One impact of a neutral 25 eV Kr atom on single-layer WSe$_{2}$ (incident along the normal, aimed at a point 0.1 Å from the highest W atom, on a line that passes 1.84 Å from Se at the top and 1.87 Å from Se at the top, slab at 0 K) was studied in r2SCAN molecular dynamics (remark: not checked against measurements; one trajectory, not a mean), where its kinetic energy of the reflected Kr equals 4.02 eV, its share of its energy that the reflected Kr keeps equals 16.1 %, its exit angle of the reflected Kr (from the normal) equals 2 degrees and its scattering angle of the reflected Kr (from its incident direction) equals 178 degrees.